Calculated properties

- PtPdSe2S2 in P21/c, no. 14: DFT-LDA calculated Eg^dir 0.581 eV
- Ni2RuAl3 in P-3m1: r2SCAN meta-GGA (remark: doubtful: it includes the strain energy of another functional's geometry) formation energy referenced to the Pm-3m phases of RuAl and NiAl 0.035 meV atom⁻¹
- Mo2S3Se in C2/m, no. 12, two-dimensional crystal, 2 layers: HSE06@PBE ionization potential 5.2 eV
- PdPtSn8 in C222: r2SCAN meta-GGA near-Fermi-level density of states (DOS, window half-width ≈ 0.2 eV) 0.328 states/eV per atom
- CsTe2O6 in R-3m, no. 166, selenium-for-tellurium substitution (site 1 of 2), 1 in 8: DFT (PBEsol) near-Fermi-level density of states (DOS, window half-width ≈ 0.4 eV) 0.027 states/eV per atom
- beta-Ge3N4 in P63/m, no. 176, neutral germanium self-interstitial, 28-atom cell, Ge-rich: MACE-MPA-0 (machine-learned potential) formation enthalpy 3.3 eV
- MnAs in Pnma, (100) surface, 10.8 Å film: DFT (PBEsol) surface formation energy 2.0 J m-2
- Zr4As5P3 in Pm, no. 6: DFT (PBE) (remark: doubtful: it includes the strain energy of another functional's geometry) ΔEf -0.9 eV per atom